{"compound": "CuKS4", "space_group": "C2/c", "method": "DFT-HSE06", "heat of formation [eV per atom]": -0.42}
{"compound": "Ir15Os3W14", "space_group": "P21/m", "method": "DFT-r2SCAN", "mean atomic volume [Å3/atom]": 14.8}
{"compound": "Bi2O2Te", "space_group": "I4/mmm", "method": "GLLB-SC", "theoretical bandgap E_g from the GLLB-SC potential [eV]": 0.48}
{"compound": "TaCr2C2As", "space_group": "P63/mmc", "system": "(0001) surface", "method": "DFT-r2SCAN", "work function [eV]": 5.50}
{"compound": "K3Sc3PoSe5", "space_group": "P21/m", "method": "DFT-r2SCAN", "net magnetic moment μ [μB/atom]": 0.00}
{"compound": "Li2SbAsF12", "space_group": "R-3", "method": "r²SCAN+rVV10", "mean atomic volume [Å3/atom]": 11.5}
{"compound": "Ir2Rh", "space_group": "P63/mmc", "method": "DFT-r2SCAN", "ρ [g/cm3]": 19.19, "formation energy with respect to competing phases [meV per atom]": 24, "crystal binding energy relative to isolated atoms [eV per atom]": 6.57, "electronic density of states at the Fermi level N(E_F) [per eV per atom]": 0.93}
{"compound": "Al13Ti7", "space_group": "Pmmm", "method": "DFT-r2SCAN", "mean atomic volume [Å3/atom]": 15.8}
{"compound": "SrTiO3", "space_group": "R-3c", "method": "DFT-r2SCAN", "ρ [g/cm3]": 5.11, "crystal binding energy relative to isolated atoms [eV per atom]": 6.45, "experiment": "SrTiO3 (Pm-3m): density = 5.12 g/cm³ (293 K)"}
{"compound": "V6KSi8O24", "space_group": "C2/m", "method": "DFT-r2SCAN", "heat of formation [eV per atom]": -2.80}
{"compound": "scheelite-type LuAsO4", "method": "DFT-r2SCAN", "ρ [g/cm3]": 7.76, "formation energy with respect to competing phases [meV per atom]": 8, "crystal binding energy relative to isolated atoms [eV per atom]": 5.67}
{"compound": "Zn2K2O3", "space_group": "P21/c", "method": "DFT-r2SCAN", "bulk modulus [GPa]": 82}
{"compound": "Rb3Ba70(BO3)24P23", "space_group": "P-3m1", "method": "DFT-r2SCAN", "heat of formation [eV per atom]": -2.46}
{"compound": "Ni13Ca2Sr2", "space_group": "R-3m", "method": "DFT-r2SCAN", "rigidity modulus [GPa]": 31, "E [GPa]": 79}
{"compound": "Sn8AlPd40Sc7", "space_group": "I4/mmm", "method": "DFT-r2SCAN", "mean atomic volume [Å3/atom]": 17.0}
{"compound": "BPH", "space_group": "P-3m1", "system": "Si on P's site", "method": "the study of a defect (r²SCAN+rVV10, against HSE06's band edges)", "defect formation energy at mid-gap under the most favorable growth conditions [eV]": 0.71}
{"compound": "MnMg30CuO32", "space_group": "P4/mmm", "method": "r²SCAN+U", "mean atomic volume [Å3/atom]": 9.3}
{"compound": "GdAg15Hg8CdGe7Te16Se16", "space_group": "P1", "method": "r²SCAN+rVV10", "remark": "the magnetic order is undecided", "largest atomic magnetic moment [Bohr magnetons]": 6.99, "net magnetization [T]": 0.04, "energy change from FM to the most stable non-FM ordering [meV per magnetic atom]": 0.0}
{"compound": "YLaO2", "space_group": "C2/m", "method": "DFT-r2SCAN", "mean atomic volume [Å3/atom]": 18.4}
{"compound": "Ru3Ta2Sr", "space_group": "P4/mmm", "method": "DFT-r2SCAN", "net magnetic moment μ [μB/atom]": 0.00}
{"compound": "TaLaO4", "space_group": "Pbca", "method": "r²SCANh", "heat of formation [eV per atom]": -3.53}
{"compound": "BiFeCl4", "space_group": "Pban", "method": "DFT-r2SCAN", "net magnetic moment μ [μB/atom]": 0.00}
{"compound": "Ag4Cd2Al3", "space_group": "R3m", "method": "DFT-PBEsol", "mean atomic volume [Å3/atom]": 17.1}
{"compound": "wurtzite-derived BeSiN2", "method": "DFT-r2SCAN", "bulk modulus [GPa]": 236}
{"compound": "In2PdAgTe4(001) slab", "space_group": "I-42m", "system": "slab: large", "method": "DFT-r2SCAN", "E_ad of H using r²SCAN [eV]": -0.18, "DFT-r2SCAN OOH adsorption energy [eV]": 3.58, "r2SCAN adsorption energy of H relative to that of OOH [eV]": -3.77}
{"compound": "W4Rb4O13", "space_group": "P4/mmm", "method": "DFT-r2SCAN", "heat of formation [eV per atom]": -2.27}
{"compound": "Zr19C16As4", "space_group": "R-3m", "system": "face: (0 0 1)", "method": "DFT-r2SCAN", "surface energy γ of the (001) face with its energetically favored termination [J m⁻²]": 0.09, "work function Φ of the (001) surface (lowest-energy termination) [eV]": 5.17}
{"compound": "PoO2", "space_group": "Fm-3m", "method": "DFT-r2SCAN", "ρ [g/cm3]": 9.87, "formation energy with respect to competing phases [meV per atom]": 73, "crystal binding energy relative to isolated atoms [eV per atom]": 3.63, "experiment": "density = 8.9 g/cm³ (cubic, 298 K)"}
{"compound": "HfPd2La4Te8", "space_group": "I-4", "method": "DFT-HSE06", "theoretical lowest direct bandgap [eV]": 1.29}
{"compound": "FeCu11Sr3RbO16(010) slab", "space_group": "Cm", "method": "DFT-r2SCAN", "VBM depth below vacuum [eV]": 4.63}
{"compound": "VTa3N4", "space_group": "P-6m2", "method": "DFT-r2SCAN", "bulk modulus [GPa]": 352}
{"compound": "Sn4CoV(001) slab", "space_group": "P4/nbm", "method": "DFT-r2SCAN", "remark": "on (001), next to Sn", "energy barrier for dissociating gaseous H2 on the surface (r²SCAN) [eV]": 1.3, "r2SCAN H2* dissociation barrier [eV]": 2.08, "transition-state energy E_TS for dissociative adsorption of H2 (r²SCAN) [eV]": 1.30, "E_FS(H2 dissociation, adjacent fragments, r²SCAN) [eV]": 0.69}